[r2SCAN meta-GGA] C4Hf4Zr in #87: modulus of rigidity (G) = 153 GPa, Young's modulus (Y) = 366 GPa